Q: What does rev-vdW-DF2 give for I-precovered Mo(110) (6.2 I per nm²) with adsorbed H2O (slab area 1.12 × 10⁻¹⁴ cm² per cell)?
A: The d(O_ads–Mo_surf), shortest is 2.33 angstrom and the longest intra-adsorbate O-H bond length is 0.99 angstrom.